With B2GP-PLYP-D3(BJ)//ωB97X-D3(BJ), we obtain for gaseous TaOI (name: iodooxotantalum) (remark: not checked against measurements; a ground state's spin is unsure) an IP_vert of 7.70 eV, an AIE of 7.55 eV and an adiabatic EA of 1.88 eV.
With transition-state theory on HSE06-D3(BJ)//r²SCAN+rVV10, we obtain for (cyclopentadienyl)tris(dimethylamido)hafnium adsorbed on a full inhibitor layer of butyl(dimethylamino)dimethylsilane (bound by SiMe2(nBu)(NMe2) + H* → SiC6H15* + C2H7N; 2.1 per nm²), less one molecule per cell, on a-SiO2 with a surface OH coverage of 4.1 per nm² (in-plane cell area 1.45 nm²) (remark: not checked against measurements; one patch of a glass that a learned potential made; the slab has a lower form; with estimated vibrations) an E_a(molecular desorption, 250 °C) in the Arrhenius rate law of 0.99 eV, a log10 of the molecular desorption rate constant in s⁻¹ at 150 °C of 7.3, a log10 of the molecular desorption rate constant in s⁻¹ at 250 °C of 9.6 and a log10 of the molecular desorption rate constant in s⁻¹ at 350 °C of 11.1.
Calculations on the recoil ejection of SiH2 from the surface of Si(111), with one H on each top Si atom, then modified (added H: 3.5 per nm²) (COM kick to SiH2 along the outward normal, 2 Si-Si bonds to slab, group's Si at depth 0.94 Å from topmost atom, A_cell = 1.15 nm², T = 0 K) with PBEsol on r²SCAN geometries (remark: the same calculation in r2SCAN missed its lab check on differences between elements' cohesive energies) yield an unrelaxed removal energy of neutral SiH2 (all atoms fixed) of 5.05 eV.
With LAK on r²SCAN geometries, we obtain for an O atom (neighbours Zn at 1.94 Å (which has 3 O), Zn at 2.07 Å (4 O), In at 2.12 Å (5 O), In at 2.22 Å (6 O); 2.93 Å from the defect) at an O vacancy (charge +1; the missing O was bonded to 1 In and 3 Zn; nearest metals Zn at 1.8 Å, Zn at 2.0 Å, Zn at 2.4 Å, In at 2.6 Å and Zn at 3.1 Å) in amorphous In-Zn mixed oxide with a molar In-to-Zn ratio of 1:3 (remark: not checked against measurements; a learned potential made the glass; it may ionize in a larger cell; this form is never the stable one in HSE06) an isotropic ¹⁷O hyperfine constant a_iso of -44.9 MHz, a ¹⁷O HFC tensor principal value of least magnitude of -38.0 MHz, a principal value of A(¹⁷O) with the second-largest magnitude of -38.5 MHz and a principal ¹⁷O hyperfine coupling constant of largest magnitude of -58.0 MHz.
With rev-vdW-DF2//r²SCAN+rVV10, we obtain for Si(nPr)Cl3 adsorbed on hydroxylated monoclinic HfO2(-111), with 2.3 terminal OH and 2.3 bridging OH per nm² (undissociated, 0.76 molecules/nm²) (remark: not checked against measurements; at best metastable, as a reacted form is lower in r2SCAN+rVV10) a binding energy to the surface (negative if bound) of -1.13 eV.
Calculations on the reaction Ni(iPr-amd)* → Ni* + iPr-amd* on Ni/Si-terminated NiSi(111) (iPr-amd: N,N'-diisopropylacetamidinate) with rev-vdW-DF2 (remark: this method puts whole depositions too far uphill) yield a reaction energy E_rxn, non-interacting separate adsorbates of -0.06 eV.
Calculations on WF4(a) → WF3(a) + F(a) on the W(110) facet with rev-vdW-DF2 (remark: this method puts whole depositions too far uphill) yield a reaction energy E_rxn, non-interacting separate adsorbates of -0.26 eV.
Calculations on hydrogen interstitial in the subsurface region of C54-TiSi2(111) (Si-terminated) (axes a < b < c, 1.5 H atoms/nm², most stable site 2.15 to 4.3 Å deep) with RPBE on rescaled rev-vdW-DF2 geometries (remark: the same calculation in rev-vdW-DF2 missed its lab check on pure metals; the clean surface is partly reconstructed) yield an E_abs(H) vs. ½ H2(g) (exothermic if < 0) of 0.72 eV and an energy relative to adsorbed H of 0.87 eV.
With r2SCAN, we obtain for a near-interfacial V_Si center in a HfO2-on-Si(001) stack (site coordinated to 4 Si in the Si layer, 1.7 Å below its upper (001) interface with HfO2 (interface 1)) (remark: one site in one model; includes a wider rearrangement of the stack; not converged with the cell's size; the same calculation in HSE06 missed its lab check) a (+1/-1) charge transition level above the Si VBM of 0.62 eV.
With r²SCAN on r²SCAN+rVV10 geometries, we obtain for the reaction Ta-O + H2O → Ta-OH + H-O of one molecule with one Ta-O bond in non-crystalline Ta2O5 (one typical bond, r = 1.81 Å, θ(Ta–O–Ta) = 141°, nearest neighbors of attacked Ta: 5 O, of leaving O: 2 Ta) (remark: the same calculation in r2SCAN+rVV10 missed its lab check on reaction energies; a learned potential made the glass; the search is unsure in glasses with a metal; the attacked bond doesn't fully break) a reaction energy ΔE referenced to the isolated molecule and the bare glass, negative if favorable of 0.21 eV.
Calculations on the gas-phase dissociative electron attachment e⁻ + NbO(OMe)2 → NbO(OMe)⁻ + OCH3 with CCSD(T)//ωB97X-D3(BJ) (remark: not checked against measurements; some of this molecule's thresholds have a large triples correction; a ground state's spin is unsure) yield a reaction threshold energy from thermochemistry at 0 K of 3.95 eV.
Calculations on tetrakis(dimethylamido)hafnium adsorbed on a-InGaZnO4 with a surface OH coverage of 6.9 per nm² (surface cell area 1.16 nm², p = 10 Pa) with transition-state theory on optB88-vdW//r²SCAN+rVV10 (remark: not checked against measurements; a lower, reacted state exists; one patch of a glass that a learned potential made; the slab has a lower form) yield a log10 of the fractional coverage of physisorbed or chemisorbed intact molecules in equilibrium with the gas at 250 °C, not counting reactions of 0.0.
Calculations on gaseous Si(NMe2)2(NEtMe)⁻ (singlet, anion of: bis(dimethylamido)(ethylmethylamido)silicon) with ωB97X-D3(BJ) yield a zero point energy (ZPE) of 7.478 eV.
With optB88-vdW//rev-vdW-DF2, we obtain for the reaction Rh(cod)(Cp)* → Rh(cyclo[CH2CH2CHCHCH2CHCHCH])(Cp)* + H* on Rh(111) precovered with 10.2 H per nm² (1.57 nm² cell, cod: 1,5-cyclooctadiene) (remark: the same calculation in rev-vdW-DF2 missed its lab check on clean surfaces' barriers) an E_TS − E_IS, with the adsorbed reactant as initial state of 0.70 eV and a coverage-induced shift of the transition-state energy from its clean-surface value, both relative to the gas phase of 0.10 eV.
Calculations on the gas-phase ligand exchange Nb((CH3)3CN)(N(CH3)2)3 + SiH2Cl2 → Nb((CH3)3CN)(N(CH3)2)2Cl + SiH2ClN(CH3)2 with r²SCAN-D4//ωB97X-D3(BJ) (remark: not checked against measurements) yield a 298 K reaction enthalpy of -78.9 kJ/mol.
With LAK + Landauer transport, we obtain for the asymmetric 86° (8 -9 1 5)/(4 -3 -1 -15) grain boundary in hcp Ru (remark: the same calculation in r2SCAN missed its lab check) a resistance–area product (RA) of 0.822 fΩ m², an average electron reflection coefficient, incident from the (8 -9 1 5) grain of 54.5 %, an average electron reflection coefficient, incident from the (4 -3 -1 -15) grain of 60.4 % and an area-normalized Landauer conductance of 0.6992 ×10¹⁵ S/m².
Calculations on BH2OH* dissociation into BH2* and OH* on Mo(110) with RPBE//rev-vdW-DF2 yield an E_TS − E_IS, with the adsorbed reactant as initial state of 0.77 eV and a transition-state energy relative to the gas-phase reactant of -0.70 eV.
Calculations on Nb on Al's site in α-Al2O3 (R-3c) (charge +2, atom: O with 1 Nb at 1.89 Å and 3 Al at 1.90 to 2.08 Å, 1.9 Å from the defect) with r2SCAN yield a net Bader charge on O in the ground state of -1.43 e and a change in O Bader charge relative to the perfect crystal of 0.24 e.
Calculations on breakdown of CNH already adsorbed on cobalt (0001) into NH* and adsorbed C with harmonic transition-state theory on optB88-vdW//rev-vdW-DF2 (remark: the same calculation in rev-vdW-DF2 missed its lab check on barriers) yield a log10 k_fwd (s⁻¹) at 200 °C of -1.6, a log10 k_fwd (s⁻¹) at 300 °C of 0.7, a log10 k_fwd (s⁻¹) at 400 °C of 2.3 and a log10(k_rev/s⁻¹) at 300 °C, per site at unit coverages of 0.3.
With LAK on r²SCAN geometries, we obtain for an O atom (bonded to 1 In and 2 Ga at 1.84 to 2.12 Å) in non-crystalline In–Ga–Zn oxide with [In]:[Ga]:[Zn] = 4:2:3 (defect-free quenched configuration #5) (remark: such values missed their lab check; a learned potential made the glass) a nuclear quadrupole coupling constant C_Q of ¹⁷O of 4.98 MHz.
With r²SCAN with spin–orbit coupling + Boltzmann transport with a constant mean free path, we obtain for Lu5Ge3 (P6_3/mcm, #193) (r²SCAN geometry) (remark: the same calculation in r2SCAN missed its lab check) an apparent carrier conc. n_Hall at 295 K (from magnitude of avg. R_H) of 0.516 ×10²² cm⁻³ and a μ_H/λ at 295 K (mean free path λ in nm) of 3.08 cm² V⁻¹ s⁻¹.
Calculations on the gas-phase ion-pair formation e⁻ + PtCl2(CO)2 → PtCl2(CO)⁻ + CO⁺ + e⁻ with PBE0-D3(BJ)//ωB97X-D3(BJ) (remark: not checked against measurements) yield a reaction threshold energy from thermochemistry at 0 K of 12.75 eV.
Calculations on O replacing As in gallium(III) arsenide (charge 0, spin 1/2, about C3v symmetry, nucleus: As with 4 Ga at 2.44 to 2.46 Å, 2.46 Å from the atom with the most spin, mean of 3 alike) with DD-PBE0 on HSE06 geometries (remark: this charge is never the stable one; the isotropic part lacks core polarization) yield an isotropic hyperfine coupling to arsenic-75 of 72.3 MHz and an axial component T of the As-75 hyperfine tensor (A∥ = a_iso + 2T) of 14.0 MHz.
Calculations on the gas-phase reaction TaCl5 + H2O → TaCl4(OH) + HCl with transition-state theory on CCSD(T)//PBE0-D3(BJ) (remark: not checked against measurements; the barrier from the reactants' complex may be much higher) yield a log10 of the effective first-order rate constant in s⁻¹ for 100 Pa of coreactant at 200 °C of 1.9, a log10 of the effective first-order rate constant in s⁻¹ for 100 Pa of coreactant at 300 °C of 2.1 and a log10 of the effective first-order rate constant in s⁻¹ for 100 Pa of coreactant at 400 °C of 2.3.